The (111) surface plane of LaMgH<sub>5</sub> (Cmcm) was studied in DFT (r2SCAN), where its EA (semi-local DFT) equals 2.81 eV and its semi-local DFT ionization potential (IP) equals 4.92 eV.

Within r2SCAN+rVV10, the (116) surface of In2AlSb3 (I-4m2) is found to have an EA (semi-local DFT) of 4.10 eV and a semi-local DFT ionization potential (IP) of 4.79 eV.

The (100) surface plane of Pr<sub>3</sub>NSe<sub>3</sub> (Pnma) was studied in r2SCAN+rVV10 (remark: 4f levels left out), where its EA (semi-local DFT) equals 3.70 eV and its semi-local DFT ionization potential (IP) equals 4.95 eV.

The (010) surface of InAl2As3 (Cc) was studied in r2SCAN+rVV10, where its EA (semi-local DFT) equals 3.71 eV and its semi-local DFT ionization potential (IP) equals 5.47 eV.

Within r2SCAN+rVV10, the (001) surface plane of Bi<sub>2</sub>MnSe<sub>4</sub> (manganese bismuth selenide) (C2/m) is found to have an EA (semi-local DFT) of 3.80 eV and a semi-local DFT ionization potential (IP) of 4.80 eV.

Within r2SCAN+rVV10, the (100) surface plane of BiCrO<sub>3</sub> (bismuth chromite) (Pnma) (remark: about 0.7 eV less on a face of like energy) is found to have an EA (semi-local DFT) of 2.86 eV and a semi-local DFT ionization potential (IP) of 4.99 eV.

The (010) surface plane of BaPr<sub>2</sub>NiO<sub>5</sub> (Immm) was studied in r2SCAN+U+rVV10 (remark: about 0.8 eV less on a face of like energy; 4f levels left out), where its EA (semi-local DFT) equals 2.93 eV and its semi-local DFT ionization potential (IP) equals 5.39 eV.

The (001) surface of Tl2ZrSeS2 (P21/m) was studied in r2SCAN+rVV10 (remark: about 0.5 eV more on a face of like energy), where its EA (semi-local DFT) equals 3.47 eV and its semi-local DFT ionization potential (IP) equals 4.18 eV.

Within r2SCAN+rVV10, the (11-1) surface of Cd2Zn2TeSe3 (C2) is found to have an EA (semi-local DFT) of 4.40 eV and a semi-local DFT ionization potential (IP) of 5.74 eV.

The (100) surface of Y2SiO5 (C2/c) was studied in DFT (r2SCAN), where its EA (semi-local DFT) equals 1.19 eV and its semi-local DFT ionization potential (IP) equals 6.30 eV.

The (001) surface plane of YBiOSe<sub>2</sub> (P4/nmm) was studied in r2SCAN+rVV10, where its EA (semi-local DFT) equals 4.47 eV and its semi-local DFT ionization potential (IP) equals 5.35 eV.

The (11-20) surface plane of Mg<sub>3</sub>MoO<sub>6</sub> (R3) was studied in r2SCAN+rVV10, where its EA (semi-local DFT) equals 4.94 eV and its semi-local DFT ionization potential (IP) equals 7.74 eV.

Within DFT (r2SCAN), the (10-2) surface plane of Al<sub>2</sub>Te<sub>4</sub>O<sub>11</sub> (P2<sub>1</sub>/c) is found to have an EA (semi-local DFT) of 2.42 eV and a semi-local DFT ionization potential (IP) of 5.70 eV.

Within r2SCAN+rVV10, the (110) surface plane of NaPb<sub>3</sub>Cl<sub>7</sub> (Cmcm) (remark: from the mean of two faces 0.4 eV apart; about 0.8 eV less on a face of like energy; the crystal distorts in a learned potential) is found to have an EA (semi-local DFT) of 3.40 eV and a semi-local DFT ionization potential (IP) of 7.12 eV.

The (001) surface plane of Cu<sub>2</sub>BeSnS<sub>4</sub> (I-42m) was studied in r2SCAN+rVV10, where its EA (semi-local DFT) equals 4.37 eV and its semi-local DFT ionization potential (IP) equals 4.71 eV.

The (20-1) surface plane of BiIn<sub>3</sub>S<sub>6</sub> (P2<sub>1</sub>/m) was studied in r2SCAN+rVV10, where its EA (semi-local DFT) equals 4.00 eV and its semi-local DFT ionization potential (IP) equals 5.88 eV.

The (11-20) surface of YInO3 (P63cm) was studied in r2SCAN+rVV10, where its EA (semi-local DFT) equals 3.46 eV and its semi-local DFT ionization potential (IP) equals 6.08 eV.

Within DFT (r2SCAN), the (100) surface plane of perovskite praseodymium scandate (remark: 4f levels left out) is found to have an EA (semi-local DFT) of 1.46 eV and a semi-local DFT ionization potential (IP) of 6.36 eV.

Within r2SCAN+rVV10, a (10-10)-oriented LiAgSiF6 surface (P-31c) is found to have an EA (semi-local DFT) of 2.44 eV and a semi-local DFT ionization potential (IP) of 6.13 eV.

The (0001) surface plane of γ-tricalcium phosphate was studied in DFT (r2SCAN), where its EA (semi-local DFT) equals -1.46 eV and its semi-local DFT ionization potential (IP) equals 4.84 eV.

Within r2SCAN+rVV10, the (10-14) surface of PbSnTe2 (R-3m) (remark: about 0.5 eV less on a face of like energy) is found to have an EA (semi-local DFT) of 3.85 eV and a semi-local DFT ionization potential (IP) of 4.37 eV.

Within DFT (r2SCAN), the (010) surface plane of H<sub>10</sub>B<sub>2</sub>N<sub>2</sub> (hydrazine bisborane) (Pc) is found to have an EA (semi-local DFT) of -0.51 eV and a semi-local DFT ionization potential (IP) of 6.12 eV.

Within r2SCAN+rVV10, the (010) surface plane of Sr<sub>3</sub>As<sub>4</sub> (Fdd2) (remark: about 0.4 eV more on a face of like energy) is found to have an EA (semi-local DFT) of 2.79 eV and a semi-local DFT ionization potential (IP) of 3.62 eV.

Within r2SCAN+rVV10, the (001) surface plane of B<sub>2</sub>S<sub>2</sub>O<sub>9</sub> (C2) is found to have an EA (semi-local DFT) of 2.13 eV and a semi-local DFT ionization potential (IP) of 9.87 eV.